Calculations on Ba on K's site in K2ZrSi3O9 (P63/m) (in the growth that favours it most) with r2SCAN with HSE06 band edges (remark: further charges may be stable) yield an energy of formation for net charge 0 with the electron chemical potential at the VBM of 0.93 eV. With r2SCAN with HSE06 band edges, we obtain for a vacant N site in Th3P4-type Hf₃N₄ (host decomposition products as atomic reservoirs) (remark: further charges may be stable) an energy of formation for net charge +3 with the electron chemical potential at the VBM of 0.00 eV. Calculations on a Fe dopant on a Sc site in monoclinic Sr₆Sc₂Al₄O₁₅ (C2) (at the allowed chemical potentials that minimize its formation energy) with r2SCAN with HSE06 band edges yield an energy of formation for net charge +2 with the electron chemical potential at the VBM of -1.11 eV and an energy of formation for net charge +1 with the electron chemical potential at the VBM of -0.54 eV. Calculations on an Al dopant on a Ti site in orthorhombic BaTi₄O₉ (Pmmn) (site 4e, (x, y, z) = (0.25, 0.54, 0.69), μ limit with the lowest defect E_form) with r2SCAN with HSE06 band edges (remark: further charges may be stable) yield an energy of formation for net charge +1 with the electron chemical potential at the VBM of 0.38 eV and an energy of formation for net charge 0 with the electron chemical potential at the VBM of 1.85 eV. With r2SCAN with HSE06 band edges, we obtain for an Al self-interstitial in triclinic Ga₃AlO₆ (P1̄) (at the allowed chemical potentials that minimize its formation energy) an energy of formation for net charge +3 with the electron chemical potential at the VBM of -5.41 eV, an energy of formation for net charge +2 with the electron chemical potential at the VBM of -1.74 eV and an energy of formation for net charge +1 with the electron chemical potential at the VBM of 1.62 eV. With r2SCAN with HSE06 band edges, we obtain for Cl on O's site in ilmenite-type ZnTiO3 (R-3) (in the growth that favours it most) (remark: further charges may be stable) an energy of formation for net charge +1 with the electron chemical potential at the VBM of -1.34 eV. Calculations on a Te-on-W antisite in monoclinic Bi₂WO₄(TeO₃)₂ (C2/c) (at the allowed chemical potentials that minimize its formation energy) with r2SCAN+rVV10 with HSE06 band edges yield an energy of formation for net charge +1 with the electron chemical potential at the VBM of 0.20 eV, an energy of formation for net charge 0 with the electron chemical potential at the VBM of 0.58 eV, an energy of formation for net charge -1 with the electron chemical potential at the VBM of 3.52 eV and an energy of formation for net charge -2 with the electron chemical potential at the VBM of 5.22 eV. Calculations on a Ba self-interstitial in orthorhombic BaGeO₃ (at the allowed chemical potentials that minimize its formation energy) with r2SCAN with HSE06 band edges (remark: further charges may be stable) yield an energy of formation for net charge +2 with the electron chemical potential at the VBM of -3.67 eV.